First-principles data

rev-vdW-DF2 run on Ir self-diffusion in bulk Ir (remark: the same calculation in r2SCAN missed its lab check) finished: formation energy of the Ir vacancy = 1.79 eV, formation energy of the Ir self-interstitial = 9.09 eV